(10-10)-oriented AuIr2Y3Mg3 surface (No. 189), d_slab = 6.4 Å by DFT (r2SCAN) -> surface energy 1.31 J m⁻²
RuCrMo2N4 (No. 164) by MACE-MPA-0 (machine-learned potential) -> ΔH_f -0.21 eV per atom
In3AlAs4 (R3m) by hybrid DFT (HSE06) -> calculated widest gap in the density of states around E_F 0.786 eV, calculated electronic gap between occupied and empty levels 0.786 eV
(100)-oriented NiMg4O5 surface (No. 12), d_slab = 17.1 Å by hybrid DFT (HSE06) -> highest spin magnetic moment among all atomic sites 1.728 Bohr magnetons
NiWSi, thin (001)-oriented layer, ~10 Å thick, indexed on the ordered crystal's axes, outermost W replaced by Ti by hybrid DFT (HSE06) -> density of states within about 0.2 eV of the Fermi energy 0.542 states/eV per atom
ordered AlAs0.75Sb0.25 (No. 8), Si substituting for As (SiAs) (site 3 of 4), 1 out of 12 by hybrid DFT (HSE06) (remark: doubtful: the cell isn't fully relaxed) -> ΔE_sub 2.25 eV
Sn2GeSi (P-6m2), In substituting for Si, 1 in 8 by hybrid DFT (HSE06) (remark: doubtful) -> ΔE_sub 0.50 eV
SbAs2Se6 (C2/c), Te substituting for As, 1 in 8 by DFT-PBEsol -> density of states within about 0.4 eV of the Fermi energy 0.275 states/eV per atom
YCo4Ga8 (I4/mmm) by DFT (r2SCAN) -> lattice parameter along the a axis 8.415 Å, lattice parameter c 5.130 Å
PtTiZr2Si4 (No. 6), neutral Pt vacancy defect (VPt), vs. pure elements, 32 atoms/cell by DFT-PBEsol -> E_f 1.97 eV
NiPd4Fe3 (No. 12), Co substituting for Fe (CoFe) (next to 4 Fe and 8 Pd), 1 out of 12 by hybrid DFT (HSE06) (remark: doubtful: the cell isn't fully relaxed) -> density of states within about 0.4 eV of the Fermi energy 0.271 states/eV per atom, spin polarization near E_F -32.60 %, total magnetization of the cell 48.58 Bohr magnetons, highest spin magnetic moment among all atomic sites 3.638 Bohr magnetons
(001)-oriented GaEu surface (No. 12), d_slab = 15.7 Å by DFT-PBEsol -> work function φ 2.84 eV